formula, symmetry, functional, remark, E_f [eV atom⁻¹]
tetragonal Y2SiSe, I4_1/amd, LDA, -, -1.43
hexagonal Ni-Ag-Sn compound Ni3Ag3Sn2, P-6m2, PBEsol, -, 0.03
tetragonal rubidium barium magnesium antimonide Rb2BaMgSb2, P-4m2, optB88-vdW, doubtful: it includes the strain energy of another functional's geometry, -0.74
orthorhombic cesium palladium platinum selenide Cs2PdPt2Se4, Fmmm, MS2, doubtful: it includes the strain energy of another functional's geometry, -0.73
tetragonal Pd-Cu-In compound PdCu2In, P4/mmm, LDA, -, -0.20
tetragonal mercury zinc selenide HgZnSe2, I-42d, PET-OMAD-S (machine-learned potential), -, -0.43
trigonal In2AlN2As, P3m1, PBEsol, -, -0.15
tetragonal LuNiSiN, P4/nmm, TPSS, doubtful: it includes the strain energy of another functional's geometry, -1.17
Cs2Ga2As2O, C2/m, LDA, -, -0.93
trigonal V4CP2N, P-3m1, r2SCAN+SOC, doubtful: it includes the strain energy of another functional's geometry, -0.90
rhombohedral scandium yttrium aluminum oxide Sc2YAlO6, R-3, WC, -, -3.55
orthorhombic lanthanum zinc indium germanide LaZn2InGe, Imm2, PBEsol, -, -0.43